DFT-PBEsol predicts that Cd5OTe4 (space group I-4m2, tetragonal) (remark: without LO-TO splitting) has a top zone-centre optical mode of 290 cm⁻¹.
PET-OMAD-S+D3(BJ) (machine-learned potential) predicts that Cd2Hg3S2Te3 (space group Cm) (remark: without LO-TO splitting) has a top zone-centre optical mode of 273 cm⁻¹.
MACE-MPA-0 (machine-learned potential) predicts that Fe2CoPt (space group P-6m2) (remark: without LO-TO splitting) has a top zone-centre optical mode of 208 cm⁻¹.
DFT-r2SCAN predicts that Ga2PAs (space group Cm, monoclinic) (ε_biax = +3% in the (010) plane, all other strains zero) (remark: without LO-TO splitting) has a top zone-centre optical mode of 338 cm⁻¹.
PET-OMAD-S (machine-learned potential) predicts that Ga5InBAs7 (space group R3m, rhombohedral) (remark: without LO-TO splitting) has a top zone-centre optical mode of 611 cm⁻¹.
PET-MAD-S 1.6 (machine-learned potential) predicts that Ba2OPo (space group P4/nmm, tetragonal) (remark: without LO-TO splitting) has a top zone-centre optical mode of 366 cm⁻¹.
PET-OMat-S (machine-learned potential) predicts that Sn2Pb9Si5 (space group R3m) (remark: without LO-TO splitting) has a top zone-centre optical mode of 491 cm⁻¹.
HSE06+D3(BJ) predicts that C5H4N2O2 (space group P21/m, monoclinic) (P = 2 GPa) (remark: without LO-TO splitting) has a top zone-centre optical mode of 3311 cm⁻¹.